First-principles data

| Compound | Symmetry | Case | Method | Remark | Result |
|---|---|---|---|---|---|
| m-HfO2 (110) slab in vacuum (P21/c, 8 cation layers) | - | each surface carrying 5 added H2O per 38 Å² | one-shot HSE06 on r2SCAN+rVV10 orbitals and geometries | the same calculation in r2SCAN+rVV10 missed its lab check | surface energy γ (mean of both faces, relative to the crystal and free H2O at 0 K) -0.64 J/m²; mean H2O uptake energy per molecule, relative to the adsorbate-free film (negative if downhill) -1.017 eV |
| m-ZrO2 (100) slab in vacuum (P21/c, 5 cation layers) | - | before adsorption | LDA on r2SCAN+rVV10 geometries | not checked against measurements | surface energy γ (mean of both faces) 2.09 J/m²; total energy relative to the bulk m-phase (P21/c) 721.4 meV per cation; absolute vacuum-level difference between the two surfaces 0.24 eV |
| free-standing (111) slab of polar orthorhombic (Pca21) Hf0.5Zr0.5O2 with 5 cation layers | - | polar axis: c, ordering: alternate Hf/Zr planes, supercell: 1×2, O²⁻ transferred from negative to positive face: 1 per 91 Å² | one-shot HSE06 on r2SCAN+rVV10 orbitals and geometries | not checked against measurements | surface energy γ (mean of both faces) 1.24 J/m²; total energy relative to the bulk m-phase (P21/c) 417.5 meV per cation; E(parent bulk) − E(monoclinic P21/c bulk) 66.1 meV per cation; per-pair energy of adding charges to the surfaces of the bare film (negative means energetically favourable) -0.624 eV; ionisation energy minus that of the adsorbate-free film (taken from the bulk valence band edge, mean of both sides) -0.11 eV |
| cubic CoSi (cobalt monosilicide) | P2_13 | (201) surface, outer planes as cut: Si/Si/Co/Co at depths of 0.0/0.3/0.4/0.6 Å | optB88-vdW//rev-vdW-DF2 | not checked against measurements | surface energy γ 2.56 J/m² |
| freestanding (001)-oriented film of θ-phase Al2O3 (C2/m, 6 cation layers thick) | - | indexed on a 11.8 × 2.9 × 5.6 Å cell, 2×1 cell, with 1 × (O replaced by 2 Cl) on each face per 34 Å² cell | r2SCAN+rVV10 | not checked against measurements | surface energy γ (mean of both faces, relative to the crystal and free HCl and H2O at 0 K) 1.32 J/m²; energy relative to the bulk α (corundum, R-3c) phase and free HCl and H2O at 0 K 311.4 meV per cation; energy of the crystal that it was cut from relative to the bulk α (corundum, R-3c) phase 76.9 meV per cation; total-energy change per oxygen atom of the bare film replaced by 2 Cl, with uptake of HCl and release of H2O (exothermic if negative) -3.005 eV; absolute vacuum-level difference between the two surfaces 0.00 eV; ionisation energy minus that of the adsorbate-free film (taken from the bulk valence band edge, mean of both sides) 0.43 eV |
| orthorhombic ZrSi2 (zirconium disilicide) | Cmcm | (010) surface, outer planes as cut: Zr/Si/Si/Zr at depths of 0.0/0.8/2.3/3.1 Å, axes: 3.7 × 14.8 × 3.7 Å | r2SCAN+rVV10//rev-vdW-DF2 | not checked against measurements | surface energy γ (at mid-range chemical potentials) 2.40 J/m² |
| a free-standing (001) film of 6 cation layers cut from anatase (I41/amd) TiO2 | - | 2×2 cell, with 1 × (3 O replaced by 2 N) on each face per 57 Å² cell | LDA on r2SCAN+rVV10 geometries | not checked against measurements | surface energy γ (mean of both faces, relative to the crystal and free NH3 and H2O at 0 K) 2.58 J/m²; formation energy from the clean slab per 2 N substituted for 3 O (NH3 consumed, H2O released, negative if exothermic) 4.466 eV; absolute vacuum-level difference between the two surfaces 0.00 eV |
| a free-standing (100) film of 4 cation layers cut from rock salt (Fm-3m) ZnO | - | bare | PBEsol on r2SCAN+rVV10 geometries | not checked against measurements | surface energy γ (mean of both faces) 0.74 J/m²; energy above the bulk wurtzite phase (P63mc) 435.9 meV per cation; energy of the crystal that it was cut from relative to the bulk wurtzite (P63mc) phase 226.5 meV per cation; absolute vacuum-level difference between the two surfaces 0.00 eV |